DFT results

* amorphous-phase InGaZnO4, O atom (bonded to 1 In, 1 Ga and 2 Zn; to 1 In, 2 Ga and 1 Zn without the defect; 2.34 Å from the defect) at an O vacancy holding one H (charge -1; as H on metal; the missing O was bonded to 1 In, 1 Ga and 2 Zn; nearest metals Zn at 1.9 Å, Zn at 2.1 Å, In at 2.7 Å, Ga at 2.7 Å and Zn at 3.1 Å): r2SCAN (remark: not checked against measurements; a learned potential made the glass; metals trap two of the electrons, and in HSE06 such forms are almost never as stable as charge +1; without the cell's charged background, about 0.2 eV higher per unit of positive charge; with the core hole its sign may differ) initial-state O 1s binding-energy shift (relative to its element's mean in the defect-free film) -0.23 eV, initial-state O 1s binding-energy shift (relative to the same atom without the defect) 0.01 eV